r²SCAN+rVV10 gives polar orthorhombic (Pca21) ZrO2 with Dy on 6.25% of the cation sites and compensating vacancies on 1.56% of the O sites (stress-free, one quasi-random Zr30Dy2O63 cell) an effective coordination number (ECN) of Dy of 6.4, an average bond length of Dy of 2.273 angstrom, an effective coordination number (ECN) of Zr of 6.6, an average bond length of Zr of 2.144 angstrom, an effective coordination number (ECN) of O of 3.4 and an average bond length of O of 2.148 angstrom.
r²SCAN+rVV10 gives P42/nmc-phase HfO2 whose cation sites are 18.8% Dy and whose O sites are 4.69% vacant, the vacancies compensating the dopant (fully relaxed Hf26Dy6O61 supercell, one special quasi-random structure) (remark: the tetragonal cell is distorted, and is tetragonal only on average; nearer to cubic than to tetragonal) an effective coordination number (ECN) of Dy of 7.2, an average bond length of Dy of 2.326 angstrom, an effective coordination number (ECN) of Hf of 6.7, an average bond length of Hf of 2.135 angstrom, an effective coordination number (ECN) of O of 3.5 and an average bond length of O of 2.158 angstrom.